barium scandium phosphide BaScP (P4/nmm, No. 129)
functional: r2SCAN+rVV10
average interband ε₂ between 800 and 2500 nm: 15

intermetallic Sr₂AgSn₃ (Pmm2, No. 25)
functional: r2SCAN
average interband ε₂ between 800 and 2500 nm: 15

TaNbPdPt (P4mm)
functional: r2SCAN
average interband ε₂ between 800 and 2500 nm: 34

CuAu5Al (Cmcm)
functional: r2SCAN
average interband ε₂ between 800 and 2500 nm: 49

intermetallic Sc₂MgPd₅ (Pbam, No. 55)
functional: r2SCAN
average interband ε₂ between 800 and 2500 nm: 37

intermetallic Y₂Ru₂Sn (C2/c, No. 15)
functional: r2SCAN
average interband ε₂ between 800 and 2500 nm: 34

SrLaAuSi3 (Fmmm)
functional: r2SCAN
average interband ε₂ between 800 and 2500 nm: 16

MoGeSi (P4/nmm, No. 129)
functional: r2SCAN
average interband ε₂ between 800 and 2500 nm: 7.8